Within HSE06, B replacing Cd (BCd) in ordered Mg0.75Cd0.25Te (No. 215) (ordered alloy) (remark: spin-orbit coupling matters here, and is left out; the host's gap may be too narrow; this method missed its lab check) is found to have a trap level E_t − E_v (1+/1-) of 2.32 eV and a trap depth E_c − E_t (1+/1-) of 0.43 eV.

A complex of In replacing Hf and Y replacing Hf (InHf–YHf) in baddeleyite-type hafnium oxide (charge -1, spin 1/2, about C1 symmetry, nucleus: Hf with 7 O at 2.06 to 2.16 Å, 2.1 Å from the atom with the most spin) was studied in HSE06 (remark: this charge is never the stable one; the isotropic part lacks core polarization), where its ¹⁷⁷Hf isotropic hyperfine parameter a_iso equals -21.5 MHz and its dipolar ¹⁷⁷Hf hyperfine coupling constant T (A∥ = a_iso + 2T) equals -0.68 MHz.

Within r2SCAN+rVV10//rev-vdW-DF2, the reaction Ti(N(CH3)2)2Cl2* → Ti(N(CH3)2)2Cl* + Cl* on Al-terminated Al3Ti(110) precovered with 17.1 H per nm² (1.4 nm² cell) (remark: the same calculation in rev-vdW-DF2 missed its lab check on clean surfaces' barriers; the layer rearranges into a higher form than its reference, and a lower one may exist; the barrier may be far too high, as the path may not begin at the reactant's lowest pose; the search may have missed a lower arrangement of the layer) is found to have an activation energy (E_a) relative to the adsorbed reactant state of 0.75 eV.

RuCp2 adsorbed on bare amorphous Al2O3 (associative (non-dissociative) adsorption at 0.90 nm⁻²) was studied in r2SCAN+rVV10 (remark: one small patch, and a learned potential made the glass; a bond of the surface opens), where its E_def(surface) equals 1.75 eV, its deformation energy of the adsorbate equals 0.32 eV, its interaction energy between the distorted adsorbate and distorted surface equals -3.24 eV and its E_c^nl contribution to E_ads equals -0.55 eV.